Calculated properties

According to PBEsol, Ti4Fe (I4/m) has a density of states within about 0.2 eV of the Fermi level of 1.300 states/eV per atom, a shear modulus (Hill average) of 53.57 GPa, a Young's modulus (Hill average) of 142.4 GPa, an elastic constant C11 of 211.3 GPa, an elastic constant C12 of 107.8 GPa and an elastic constant C13 of 92.47 GPa.
At the PBEsol level, CoB (Cmcm) shows a density of states within about 0.2 eV of the Fermi level of 0.350 states/eV per atom, a mean Fermi velocity of 3.216 10⁵ m/s, a Drude plasma energy (mean over directions) of 3.678 eV and a resistivity times mean free path, ρλ (mean over directions) of 13.00 10⁻¹⁶ Ω m².
At the LDA level, VRuIrGa (F-43m) shows a density of states within about 0.2 eV of the Fermi level of 1.124 states/eV per atom, a mean Fermi velocity of 1.704 10⁵ m/s, a spin polarisation near the Fermi level of 58.62 %, a shear modulus (Hill average) of 61.16 GPa, a Young's modulus (Hill average) of 171.0 GPa and an elastic constant C11 of 313.2 GPa.
According to PBEsol, ScCoFeGe<sub>2</sub> (I-4m2) (-2.25% (001) biaxial strain, out-of-plane dimension fixed) has a density of states within about 0.2 eV of the Fermi level of 0.683 states/eV per atom, an energy relative to the unstrained cell of 16.19 meV/atom and a mean in-plane stress, positive in tension of -8.192 GPa.
According to r2SCAN, Al<sub>3</sub>BN<sub>3</sub>Sb (P3m1) has a density of states within about 0.2 eV of the Fermi level of 0.120 states/eV per atom.
According to LDA, VFe2Ga (Fm-3m) has a density of states within about 0.2 eV of the Fermi level of 0.176 states/eV per atom and a mean Fermi velocity of 2.195 10⁵ m/s.
According to SOGGA, RbAgAlF<sub>6</sub> (C2) has a density of states within about 0.2 eV of the Fermi level of 0.730 states/eV per atom.
At the MS-PBEl level, LaIr2B2C (I4/mmm) shows a density of states within about 0.2 eV of the Fermi level of 0.386 states/eV per atom.
According to PBEsol, YAlSi (Cmcm) has a density of states within about 0.2 eV of the Fermi level of 0.325 states/eV per atom, a Drude plasma energy (mean over directions) of 3.519 eV and a resistivity times mean free path, ρλ (mean over directions) of 23.76 10⁻¹⁶ Ω m².
According to PBEsol, PbNbO<sub>3</sub> (Pm-3m) (at the lattice parameters of BaNbO<sub>3</sub>) has a density of states within about 0.2 eV of the Fermi level of 0.408 states/eV per atom.
According to vdW-DF-cx, PdAu<sub>2</sub>Zn<sub>2</sub> (R-3m) (1.5 GPa) has a density of states within about 0.2 eV of the Fermi level of 0.220 states/eV per atom.
At the MS1 level, Ta<sub>2</sub>MoSe<sub>4</sub>Te<sub>2</sub> (P3m1) (uniaxial strain ∥ [11-20]: -3.6%, transverse dimensions constant) shows a density of states within about 0.2 eV of the Fermi level of 0.606 states/eV per atom.
At the r2SCAN+SOC level, TaTiN<sub>2</sub> (Cmc2<sub>1</sub>) (at the lattice parameters of TaWN<sub>2</sub>) shows a density of states within about 0.2 eV of the Fermi level of 0.645 states/eV per atom.
According to vdW-DF-C09, delafossite PtCoO<sub>2</sub> (remark: doubtful: the average over energy may be far from the value at the Fermi level itself, and can even change the other way) has a density of states within about 0.2 eV of the Fermi level of 0.194 states/eV per atom.
According to PBEsol, Al5N4P (I-4m2) has a density of states within about 0.2 eV of the Fermi level of 0.089 states/eV per atom.
According to PBEsol, TiMn<sub>2</sub>Ga (Fm-3m) ((001)-plane biaxial strain: +2.4%) (remark: doubtful) has a density of states within about 0.2 eV of the Fermi level of 0.552 states/eV per atom, a mean Fermi velocity of 1.904 10⁵ m/s, a spin polarisation near the Fermi level of -81.53 %, a largest spin moment on one atom of 1.797 μB, an energy relative to the unstrained cell of 11.53 meV/atom and a mean in-plane stress, positive in tension of 6.188 GPa.
At the LDA (VWN) level, Sn<sub>2</sub>CuIn (P4/mmm) shows a density of states within about 0.2 eV of the Fermi level of 0.429 states/eV per atom.
At the r2SCAN level, Ta<sub>5</sub>ZrCN<sub>2</sub> (P3m1) shows a density of states within about 0.2 eV of the Fermi level of 0.368 states/eV per atom.
At the LDA level, VIr<sub>7</sub> (Fm-3m) shows a density of states within about 0.2 eV of the Fermi level of 0.739 states/eV per atom.
According to MS-PBEl, ScAuGe (P6<sub>3</sub>mc) (+1% strain applied along the [11-20] axis) has a density of states within about 0.2 eV of the Fermi level of 0.290 states/eV per atom.
At the r2SCAN level, PdCuZnAl (F-43m) shows a density of states within about 0.2 eV of the Fermi level of 0.260 states/eV per atom and a mean Fermi velocity of 12.23 10⁵ m/s.
According to AM05, Ta<sub>3</sub>W<sub>5</sub> (Pmm2) has a density of states within about 0.2 eV of the Fermi level of 0.776 states/eV per atom.
According to r2SCAN+rVV10, PtSnTe<sub>3</sub>S (P3m1) (-0.5% strain applied along the [11-20] axis) has a density of states within about 0.2 eV of the Fermi level of 0.342 states/eV per atom, an energy relative to the unstrained cell of 0.105 meV/atom and a uniaxial stress, positive in tension of -0.304 GPa.
According to BLYP, Ta<sub>2</sub>CrMn<sub>2</sub>Co (C2/m) has a density of states within about 0.2 eV of the Fermi level of 1.296 states/eV per atom.